compound  space group  case  functional  result  expt.
Ni3C  P6_322, #182  (10-10) in-plane biaxial strain of +1.5%  r²SCAN  c lattice constant 4.343 Å; theoretical density 8.066 g/cm³; mean nearest-neighbor separation 1.873 Å; d_min(C–first shell) 1.873 Å; maximum first-shell bond length around carbon 1.887 Å; ε_zz (z normal to the (10-10) plane) -1.632 %  unstrained Ni3C (R-3c): density 7.957 g/cm³ (298 K)
PdSc2Sb3  P-4m2, #115  +1.5% biaxial (001) strain at constant perpendicular cell length  PBEsol  electronic density of states near the Fermi level (within about 0.2 eV) 0.683 states/eV per atom; strain energy 6.247 meV atom⁻¹; mean in-plane stress σ_∥ (positive = tensile) 2.901 GPa  -
Pb7La3  Cmmm, #65  -  PBEsol  formation energy per atom -0.5 eV per atom  -
PtSrSbAs  Cm, #8  -  PET-OMAD-S (machine-learned potential)  B_0 73 GPa  -
Ta2Co2AlBi  I-42d  -  HSE06  calculated band-gap energy 1.4 eV  -
Ta5Nb2  R-3m, #166  in the Nb2W5 lattice  optPBE-vdW  calculated band-gap energy 0.0 eV  -
PbAs  C2/m  -  optPBE-vdW  cell volume per atom 32 Å^3/atom  -
GaNi3Co4  I4/mmm, #139  (001) in-plane biaxial strain of -1%  PET-OMat-S (machine-learned potential)  strain energy 1.921 meV atom⁻¹; mean in-plane stress σ_∥ (positive = tensile) -2.838 GPa  -